Q: What does r2SCAN+rVV10 give for Ta2WVS8 (space group P-6m2)?
A: The spin polarization around the Fermi energy is -15.62 % and the maximum spin magnetic moment on a single atom is 1.009 μ_B.

Q: What does r2SCAN+rVV10 give for neutral V$_{Co}$ in CoPtNi$_2$ (space group I-4m2) (supercell of 32 atoms) (remark: doubtful: the cells may be in different spin or electronic states, so their differences needn't come from the stated change)?
A: The electronic density of states near the Fermi level (within about 0.4 eV) is 0.891 states/eV per atom, the spin polarization around the Fermi energy is -68.72 %, the net spin magnetisation per cell is 30.44 μ_B and the maximum spin magnetic moment on a single atom is 2.164 μ_B.

Task: estimate the rMS-RPBEl result for In$_4$Bi(010) surface (space group C2/m) (t$_{film}$ = 7.0 Å) (remark: doubtful: it includes the strain energy of another functional's geometry).
Answer: surface energy σ 0.3 J/m^2

Q: What does DFT-PBEsol give for Cu$_2$Ga$_6$AsP$_3$Te$_4$ (space group Fmm2) (remark: doubtful: the gap is so narrow that the bands may be inverted)?
A: The hole effective mass (harmonic mean over directions) is 0.105 m_e.

Q: What does MACE-MPA-0 (machine-learned potential) give for YNiZnSi$_2$ (space group I-4m2)?
A: The lowest ω$_{opt}$(Γ) (< 0 if imaginary) is 87.18 cm^-1.

Q: What does DFT-r2SCAN give for Sb_Te (site 7 of 8) in Hg10SSeTe8 (space group P1) (sublattice concentration 1/16) (remark: doubtful: the moment doesn't fit the electron count, so bands are partly filled on this k-mesh)?
A: The net spin magnetisation per cell is 0.613 μ_B and the maximum spin magnetic moment on a single atom is 0.099 μ_B.

Task: estimate the DFT-PBEsol result for SrMg$_2$In$_6$ (space group Immm).
Answer: heat of formation -0.2 eV atom⁻¹

Task: estimate the BEEF-vdW result for the (11-20) surface of TlAsTe2 (space group R3m) (8.3 Å film) (remark: doubtful: it includes the strain energy of another functional's geometry).
Answer: surface energy σ 0.2 J/m^2

Task: estimate the WC result for ZnPb$_3$Si$_2$ (space group Pn-3m) (remark: doubtful: the cell and its end members may not have kept one structure).
Answer: ΔE$_{mix}$ vs. Fm-3m Zn$_2$Si and Fm-3m Pb$_2$Si 135.5 meV atom⁻¹

Q: What does DFT-HSE06 give for Mg$_2$CdZnTe$_4$(11-20) surface (space group R3m) (t$_{film}$ = 4.5 Å)?
A: The calculated bandgap is 3.3 eV.

Q: What does DFT (LDA) give for Mg4NbSbAs6 (space group Cm, #8)?
A: The 589 nm reflectivity is 37.42 %, the n at 589 nm is 3.495, the extinction coefficient k at 589 nm is 1.461, the n at 193 nm is 1.299 and the extinction coefficient k at 193 nm is 2.105.

Q: What does GW (G0W0 from r2SCAN) give for In3P2Sb (space group Cm)?
A: The calculated bandgap is 0.4 eV.

Task: estimate the HSEsol result for thortveitite-type scandium pyrogermanate.
Answer: calculated minimum direct energy gap 6.293 eV

Q: What does DFT-HSE06 give for the (001) surface of Pb2HgF6 (space group Immm) (12.2 Å film)?
A: The calculated minimum direct energy gap is 4.507 eV.

Task: estimate the DFT-r2SCAN result for Hg substituting for In in Zr5InPb3 (space group P63/mcm) (1 in 4).
Answer: energy of substitution 0.1 eV

Q: What does rSCAN give for a sheet of SnZnSSe (space group R3m) (1 layer) (remark: doubtful)?
A: The E$_{vac}$ − E$_{VBM}$ is 5.9 eV.

Task: estimate the DFT-HSE06 result for Al$_{Ni}$ in MnNiN$_2$ (space group I-42d) (1/8 substitution) (remark: doubtful: the cells may differ in a second way, such as a distortion that only some of them made, so their differences needn't come from the stated change).
Answer: electronic density of states near the Fermi level (within about 0.4 eV) 0.421 states/eV per atom

Q: What does DFT (LDA) give for P substituting for Te (6-fold site) in hexagonal Sb2Te (space group P-3m1) (1 in 12)?
A: The electronic density of states near the Fermi level (within about 0.4 eV) is 0.196 states/eV per atom.

Task: estimate the vdW-DF2 result for IrPdNi2Si2 (space group P4mm, #99).
Answer: electronic density of states near the Fermi level (within about 0.4 eV) 0.388 states/eV per atom

Task: estimate the r2SCAN+D3(BJ) result for Ge$_{Se}$ in stannite copper cadmium tin selenide (1/16 substitution).
Answer: energy of substitution 2.3 eV

Q: What does r2SCAN+rVV10 give for BaNiGe$_2$ (space group R-3m)?
A: The heat of formation is -0.5 eV atom⁻¹.

Task: estimate the DFT-PBEsol result for RuNi$_4$Al$_5$(100) surface (space group C2/m) (t$_{film}$ = 11.8 Å).
Answer: surface energy σ 2.1 J/m^2

Q: What does DFT-r2SCAN give for Sr$_3$Bi$_2$O(110) surface (space group Cmcm) (t$_{film}$ = 7.5 Å)?
A: The surface energy σ is 0.7 J/m^2.

Q: What does DFT-r2SCAN give for In$_{Mg}$ in MgTi$_3$C (space group Pm-3m) (1/8 substitution)?
A: The electronic density of states near the Fermi level (within about 0.4 eV) is 0.582 states/eV per atom.